{"compound": "AgAlTe2", "space_group": "I-42d", "method": "r2SCAN+rVV10", "lattice thermal conductivity along the a axis at 300 K from the Boltzmann transport equation with r2SCAN [W/m-K]": 1.58, "κ_lat,b (300 K, BTE, r2SCAN) [W/m-K]": 1.58, "c-axis lattice thermal conductivity at 300 K from the Boltzmann transport equation with r2SCAN [W/m-K]": 1.43, "Λ at κ_cum/κL = 0.5 (r2SCAN phonon BTE, 300 K) [nm]": 48.0, "isotope-pure κph at T = 300 K, averaged over directions (BTE, r2SCAN) [W/m-K]": 1.53, "relative weight of four-phonon processes in the scattering of heat-conducting phonons at 300 K (r2SCAN Boltzmann transport) [%]": 26.0}
{"compound": "TmSbO4", "space_group": "P-1", "method": "r2SCAN", "lattice thermal conductivity along the a axis at 300 K from the Boltzmann transport equation with r2SCAN [W/m-K]": 5.38, "κ_lat,b (300 K, BTE, r2SCAN) [W/m-K]": 4.69, "c-axis lattice thermal conductivity at 300 K from the Boltzmann transport equation with r2SCAN [W/m-K]": 3.82, "Λ at κ_cum/κL = 0.5 (r2SCAN phonon BTE, 300 K) [nm]": 41.1, "isotope-pure κph at T = 300 K, averaged over directions (BTE, r2SCAN) [W/m-K]": 4.68, "relative weight of four-phonon processes in the scattering of heat-conducting phonons at 300 K (r2SCAN Boltzmann transport) [%]": 7.2}